Computed values

GaN in P63mc, neutral N interstitial, under +3.6% of biaxial strain in the (0001) plane, 36-atom cell by PBE => maximum host-atom displacement Δr_max 0.580 Å
CGeSi2 in R3m, (11-20) face, film thickness 10.1 Å by PBEsol (remark: doubtful: the cells may differ in a second way, such as a distortion that only some of them made, so their differences needn't come from the stated change) => surface energy per unit area 0.56 J m⁻²
hexagonal close-packed rhodium, (10-11) face, film thickness 8.2 Å by PBEsol => workfunction 5.24 eV; vs experiment: Rh (fcc, Fm-3m): work function 4.75 eV (polycrystal)
Ge2NiZnZr2 in Immm by SevenNet-l3i5 (machine-learned potential) => bulk modulus B 126 GPa
tin dioxide in P3_221, (0001) face, film thickness 10.6 Å by r2SCAN+rVV10 => electron affinity (EA) 5.71 eV; vs experiment: SnO2 (P42/mnm): electron affinity 4.8 eV
AlB5N3P3 in Cm, neutral N-on-P antisite (N_{P}) (site 2 of 3), supercell size: 36 atoms, reference: pure elements by SevenNet-l3i5+D3(BJ) (machine-learned potential) (remark: doubtful: it relaxed to a cell whose proportions differ from the given one's by over 8%) => formation energy E_f -1.19 eV
C5Hf6N in C2/m by PET-OMAD-S (machine-learned potential) => Voigt–Reuss–Hill shear modulus 168.9 GPa, isotropic Young's modulus in the Voigt–Reuss–Hill (VRH) scheme 409.2 GPa, Poisson's ratio (Voigt–Reuss–Hill average) 0.211
GaH2LiNa in I4mm, (1 1 0) face, film thickness 6.4 Å by PBE => z_max − z_min of the slab's atomic positions 4.875 Å, minimum distance between any two atoms 1.755 Å
Cd2HgSTe2 in Imm2, (0 1 0) face, film thickness 8.9 Å by r2SCAN => VBM depth below vacuum 5.51 eV
Pb5S4Se in C2/m, (1 0 0) face, film thickness 18.5 Å by PBE => surface energy per unit area 0.35 J m⁻²
AsGa2P in Cm by r2SCAN => a-axis lattice constant 13.03 Å, cell parameter along the b axis 3.930 Å, c 6.807 Å
AgBaNiP2 in I-4m2 by LDA => stiffness matrix element C33 58.30 GPa, stiffness matrix element C44 53.38 GPa
ReS2Se2W in Pm by PET-OMat-S (machine-learned potential) (remark: doubtful: it includes the strain energy of another functional's geometry) => formation energy -0.44 eV/atom
WGeSi in Cmcm, (001) surface, 11.5 Å film by rSCAN => calculated band gap 0.00 eV
VO2, (100) film, about 11 Å thick, with S for the outermost O by r2SCAN => workfunction 6.12 eV
SSeSn in C2/m, sheet, 1 monolayer by PBE+D3(BJ) => average nearest-neighbour interatomic distance 2.634 Å, geometric thickness (center to center of the outermost atoms) 3.265 Å, a-axis lattice constant 3.746 Å, cell parameter along the b axis 6.471 Å